With r2SCAN + Boltzmann transport with a constant mean free path, we obtain for Zr₅Pb₃Te (P6₃/mcm, no. 193) (r2SCAN structure) (remark: this method missed its lab check; the bands' parts of the mean Hall coefficient nearly cancel, so unequal scattering could change even its sign) an apparent carrier density 1/(e·abs(⟨RH⟩)) at 295 K of 1.19 ×10²² cm⁻³ and a Hall mobility per nm of mean free path at 295 K of 1.20 cm² V⁻¹ s⁻¹.
Calculations on intact adsorbed MeSH on bare RuAl (110) substrate (coverage 1.00 per nm²) with r2SCAN on r2SCAN+rVV10 geometries (remark: at best metastable, as a reacted form is lower) yield a work function with the adsorbate present of 3.88 eV.
With r2SCAN on r2SCAN+rVV10 geometries, we obtain for a Cl atom (in Cl5Si2; bonded to Si; one of 5 alike) of reacted Si2Cl6 (split into Cl5Si2 (on O) and Cl (with no bond to the surface)) on amorphous HfO₂ surface at a coverage of 6.7 OH per nm² (coverage 0.84 per nm²) (remark: one small patch, and a learned potential made the glass; other products may be lower) a Cl Bader charge (ground state) of -0.73 e, a QTAIM charge of Cl in the presence of the core hole, including the hole's charge of 0.03 e, an adsorbate Bader electron gain in the core-hole state (overstates charge transfer) of 0.10 and a range of initial-state Cl 2p3/2 core-level shifts among like atoms (max − min) of 0.60 eV.
Calculations on interstitial hydrogen in amorphous indium gallium oxide (In:Ga = 1:1) with HSE06 (relaxed in HSE06) (remark: a learned potential made the glass; not checked against measurements) yield a site-to-site standard deviation of the minimum single-hop proton migration barrier to another O, q = +1 of 0.28 eV.
Calculations on an O atom (bonded to 1 In and 2 Ga; to 1 In, 1 Ga and 1 Zn without the defect; 1.56 Å from the defect) at an O vacancy (charge 0; the missing O was bonded to 2 Ga and 1 Zn; nearest metals Ga at 2.1 Å, Ga at 2.4 Å, Zn at 2.6 Å, In at 3.6 Å and In at 3.6 Å) in amorphous InGaZnO4 of low density (4.75 g/cm³) with r2SCAN meta-GGA (remark: not checked against measurements; a learned potential made the glass; with the core hole its sign may differ) yield an O 1s BE shift (initial state only) vs. mean O BE of the defect-free film of 0.41 eV and an initial-state contribution to the O 1s binding energy shift, referenced to the same atom with no defect present of -0.22 eV.
Calculations on Sn on Hf's site in HfSiO4 (I41/amd) (in its lowest form at each charge) with DD-r2SCAN (remark: not checked against measurements) yield a (+/0) CTL above the VBM of 0.72 eV, a shift per unit pressure of the (+1/0) defect level measured from the valence band edge, ET − EV of -9 meV/GPa and a linear pressure coefficient of E_CBM − ε(+1/0) of 33 meV/GPa.
With r2SCAN meta-GGA, we obtain for Ag at the Σ3 (111)[1-10] symmetric tilt grain boundary of bcc Mo (one solute atom per 0.69 nm²) (remark: this method missed its lab check) an E_seg at the most favorable segregation site, relative to a substitutional site in bulk Mo (negative if bound) of -1.32 eV.
Calculations on the reaction Ru(dmbd)(CO)2* + H2 → Ru(dmbd)(CO)2(H2) (which leaves the surface) on amorphous Al2O3 with 7.2 OH per nm², carrying the product of Ru(dmbd)(CO)3 → Ru(dmbd)(CO)2* + CO (1.11 nm² cell) with r2SCAN+rVV10 (remark: one patch of a glass that a learned potential made; the slab has a lower form) yield a Bader charge of the reacting O atom at the transition state of -1.38 e and a Bader charge of the reacting Ru atom at the transition state of 0.83 e.
Calculations on Ti(CH3NCH2) adsorbed on Al-terminated γ-TiAl(110) with RPBE//rev-vdW-DF2 (remark: the same calculation in rev-vdW-DF2 missed its lab check) yield an energy of formation from Ti(s), CH₄(g), NH₃(g) and H₂(g) of 2.04 eV.
Calculations on a Cl interstitial defect (Clᵢ) in cubic BN with HSE06 hybrid DFT (remark: this charge state isn't settled) yield a nearest-neighbour distance dNN of Cl (neighbour: B), charge +2 of 1.62 Å.
Calculations on LaCuGe₂ (Cmcm, no. 63) (r2SCAN structure, axes c < a < b) with PBEsol + Boltzmann transport with a constant mean free path (remark: the same calculation in r2SCAN missed its lab check; the mean Hall coefficient's sign depends on the scattering that is assumed; so anisotropic that a polycrystal's value can lie far from the mean) yield an apparent carrier density 1/(e·abs(⟨RH⟩)) at 295 K of 7.19 ×10²² cm⁻³ and a Hall mobility per nm of mean free path at 295 K of 0.348 cm² V⁻¹ s⁻¹.
Calculations on an inhibitor layer of (3-aminopropyl)triethoxysilane (bound by APTES → SiC9H22NO3* + H*, opening a bond of the surface) on amorphous Si₃N₄ with 4.3 NH₂ and 4.3 NH per 100 Å² of surface (1.16 nm² cell) with optB88-vdW//r2SCAN+rVV10 (remark: r2SCAN+rVV10 missed its lab check on layers' densities and losses; one patch of a glass that a learned potential made; sensitive to the site; the slab has a lower form; this layer may not form) yield a stepwise reaction energy per added molecule for a coverage increase from 0 to 0.9 molecules/nm² of -1.68 eV, a stepwise reaction energy per added molecule for a coverage increase from 0.9 to 1.7 molecules/nm² of -2.07 eV and a stepwise reaction energy per added molecule for a coverage increase from 1.7 to 2.6 molecules/nm² of -1.31 eV.
Calculations on an O vacancy with added F (charge +1; 0.8 Å into the amorphous InGa3Zn2O8 from the interface; nearest its centre are F at 0.0 Å, Ga at 1.9 Å and Zn at 2.0 Å) in a stack of amorphous HfO₂/amorphous InGa₃Zn₂O₈ heterostructure with PBEsol on HSE06 geometries (remark: atoms' shifts narrowly missed their lab check; one small model of the interface; includes a wider rearrangement of the stack) yield a defect-induced initial-state ΔEB(Ga 2p) for one atom at a distance of 1.9 Å from the defect center of 0.63 eV, a defect-induced initial-state ΔEB(Zn 2p) for one atom at a distance of 2.0 Å from the defect center of 0.36 eV, a defect-induced initial-state ΔEB(Hf 4f) for one atom at a distance of 2.6 Å from the defect center of 0.32 eV, a defect-induced initial-state ΔEB(O 1s) for one atom at a distance of 2.6 Å from the defect center of 0.28 eV, an initial-state O 1s core-electron binding energy shift (ΔCEBE) induced by the defect on one atom lying 2.8 Å from its centre, the lower in value of 2 classes at that radius of 0.13 eV and a defect-induced initial-state O 1s binding-energy shift for one atom 2.8 Å from the defect center (higher-valued of 2 site types at that distance) of 0.30 eV.
Calculations on HfCl4 adsorbed on a full inhibitor layer of 1,2,4-triazole (bound by triazole → C2H3N3*; 3.8 per nm²), less one molecule per cell, on clean (0001) facet of Ru (1.57 nm² cell, gas at 10 Pa) with transition-state theory on optB88-vdW//r2SCAN+rVV10 (remark: not checked against measurements; with estimated vibrations) yield a log₁₀ of the equilibrium fractional surface coverage of the undissociated molecule at 250 °C, reactions excluded of 0.0.
With RPBE//PBE0-D3(BJ), we obtain for the gas-phase reaction Al(CH3CH(CH2)CH3)2Br → Al(CH3CH(CH2)CH3)Br + CH3CH(CH2)CH3 (remark: not checked against measurements) a ΔH_298K of reaction of 267.7 kJ mol⁻¹.
Calculations on H interstitial migration in GaAs (path: the lowest for long-range travel, charge +1) with r2SCAN meta-GGA (remark: this method missed its lab check) yield a lowest eigenvalue of the saddle-point elastic dipole tensor relative to the orientation-averaged ground state (positive for lattice expansion) of -5.6 eV, an intermediate principal value of the saddle-point elastic dipole tensor relative to the orientation-averaged ground state (positive = expansive) of -1.5 eV and a max. principal value of the migration dipole tensor, transition state minus orientational average of the ground state (> 0 for expansion) of -1.4 eV.
Calculations on Nb₄CoSi (P4/mcc, no. 124) (r2SCAN structure) with GGA-PBEsol yield a mean Fermi velocity vF of 2.30 ×10⁵ m/s.
Calculations on the aqueous cleavage of the Ge-O bond of Ge(OH)3-OH by H2O2 (keeping its O-O bond) (3 further explicit waters, etchant at 1 mol/L, associative path) with PBE0-D3(BJ)/SMD//B3LYP-D4 (remark: this method missed its lab check; the change with temperature is unreliable) yield a decadic logarithm of the Eyring–Polanyi rate per bond in s⁻¹ at 80 °C with etchant at 1 mol dm⁻³ of 1.9.
With GGA-PBEsol, we obtain for perovskite-phase KTaO₃ ((001) film at +1% biaxial strain, space group Amm2, pseudocubic axes a ≤ b) (remark: the same calculation in r2SCAN+rVV10 missed its lab check; the cell is polar, so this may be a frozen ferroelectric's response; r2SCAN+rVV10 missed a lab check of how strain shifts anatase's soft mode; the soft mode is very sensitive to the pseudopotentials) a polar soft-mode frequency ωSM along a of 120 cm⁻¹, a soft-mode wavenumber along b of 120 cm⁻¹, a soft-mode frequency along the c axis of 134 cm⁻¹, a fractional soft-mode contribution to ε_ion along a of 0.52, a fraction of the b-axis ionic permittivity due to the soft mode of 0.53 and a soft-mode dielectric strength normalised to the sum over all polar phonons (E ∥ c) of 0.78.
With transition-state theory on r2SCAN+rVV10, we obtain for the reaction OH* + CF3C2H4SH → C3H4F3S* + H2O on a-SiO₂ with a surface OH coverage of 4.1 per nm² (1.45 nm² cell, gas at 10 Pa) (remark: this method missed its lab check on sticking probabilities; an unconfirmed saddle; one patch of a glass that a learned potential made; the slab has a lower form; with estimated vibrations) an activation energy of the reaction from the adsorbed state, from the local Arrhenius slope at 250 °C of 1.46 eV, a log10 of the pre-exponential factor for the reaction from the adsorbed state in s⁻¹ at 250 °C of 12.0, a decadic logarithm of the rate coefficient in s⁻¹ for reaction out of the adsorbed state at 250 °C of -2.1, a log10 of the rate constant of the reverse reaction in s⁻¹ at 250 °C of 8.5 and a log10 of the reaction probability per surface collision at 250 °C of -12.7.
Calculations on a Si dangling bond (backed by three N) with added O near the interface of SiO2 on Si3N4 (2.0 Å into the amorphous Si3N4 from interface 1) with r2SCAN meta-GGA (remark: one site in one model; the site was built around H, so may be tight; a lower structure may be missing; the defect moves or rebonds away from this site; not checked against measurements) yield a passivation reaction energy at the midgap Fermi level of amorphous Si₃N₄, chemical potential set by O₂ molecules (negative if exothermic) of -4.28 eV and a ΔE for passivation by H₂O with H₂ released, negative if exothermic, EF at mid-gap of a-Si₃N₄ of -1.79 eV.
Calculations on Lu₃BC₃ (Cmcm, no. 63) (r2SCAN structure, axes a < b < c) with r2SCAN+SOC yield a G/A (ballistic) across (111) of 0.139 ×10¹⁵ S/m².
With rev-vdW-DF2, we obtain for the CH₃CHC adsorbate on the Al/Sc-terminated Al₃Sc(111) facet a net QTAIM charge on the adsorbate of -1.45 e, a ΔΦ upon adsorption (1 adsorbate per 1.16 nm²) of -0.39 eV and a maximum harmonic vibrational wavenumber of the adsorbate of 3002 cm⁻¹.
Calculations on the aqueous equilibrium [Ru(H2O)6]³⁺ + NCS⁻ ⇌ [Ru(NCS)(H2O)5]²⁺ + H2O (ligand, in any protonation state: thiocyanate) with PBE0-D3(BJ)/SMD//B3LYP-D4 with 12 explicit outer waters (remark: the same calculation in ωB97M-V/SMD missed its lab check; the method's mean absolute error on like measurements is 2.2 log units) yield a log₁₀ K_bind (25 °C) of 6.2.
Calculations on an isolated pair of neutral Sr and Cd atoms (lowest electronic state found, head-on collision, by centre-of-mass energy) with scalar-relativistic r2SCAN (remark: not checked against measurements) yield a distance of closest approach r0 at E = 1000 eV of 0.683 Å and a distance of closest approach r0 at E = 3000 eV of 0.4806 Å.
With ωB97M-V//ωB97X-D3(BJ), we obtain for the gas-phase dissociation GaMe2⁺ → GaMe + CH3⁺ (remark: not checked against measurements) an energy change on dissociation at 0 K of 5.22 eV.
Calculations on Mo on Dy's site in Dy2O3 (Ia-3) (on the 8a site with 6 O neighbours at a mean 2.28 Å, with the pure elements as reservoirs) with rev-vdW-DF2 with HSE06 band edges (remark: the guest's 4f shell is frozen; not checked against measurements) yield a formation energy with the Fermi level at midgap of 4.68 eV and a thermodynamically stable charge state at EF = E_VBM + Eg/2 of 2 e.
Calculations on an O atom (neighbours Zn at 2.01 Å (which has 4 O), Zn at 2.03 Å (4 O), In at 2.14 Å (5 O), In at 2.22 Å (5 O)) in amorphous In-Ga-Zn oxide (In:Ga:Zn = 1:1:4) (defect-free, quenched sample 1) with LAK ΔSCF on r2SCAN geometries (remark: not checked against measurements; a learned potential made the glass) yield an O 1s BE shift vs. mean O BE of the defect-free film of 0.30 eV.
With r2SCAN-D4//ωB97X-D3(BJ), we obtain for the gas-phase dissociation HfH(vinyl)3 → HfH(vinyl)2 + C2H3 (remark: not checked against measurements) a bond dissociation energy at 0 K of 3.55 eV.
With rev-vdW-DF2, we obtain for an adlayer of OH on Si-terminated NiSi2(111) (1.15 nm² cell) (remark: the surface itself rearranges; may be far too high, as forms that rebuild the surface were set aside) a work function at a coverage of 13.0 per nm² of 3.88 eV, an average Bader charge per adsorbate at a coverage of 13.0 nm⁻² of -0.79 e, a work function at a coverage of 15.6 per nm² of 4.18 eV and an average Bader charge per adsorbate at a coverage of 15.6 nm⁻² of -0.79 e.
With r2SCAN + Boltzmann transport with a constant mean free path, we obtain for Cs₇O (P-6m2, no. 187) (r2SCAN structure) (remark: not checked against measurements) a relative resistivity change in a transverse magnetic field (orbital effect, averaged over three axes, B times mean free path of 100 T nm) of 14 %, a relative resistivity change in a transverse magnetic field (orbital effect, averaged over three axes, B times mean free path of 1000 T nm) of 200 %, an orbital contribution to the longitudinal magnetoresistance at Bλ = 100 T nm, averaged over x, y and z of 6.8 % and an orbital contribution to the longitudinal magnetoresistance at Bλ = 1000 T nm, averaged over x, y and z of 56 %.
Calculations on a 5-atom Ir cluster on bare β-Mo2N(001) (unreacted with the surface) with r2SCAN+rVV10 (remark: this method missed its lab check; rests on an intact structure that is metastable against reacting with the surface; the slab's magnetism may be an artefact) yield an energy of the heaped or upright form less the flat-lying form of 0.33 eV.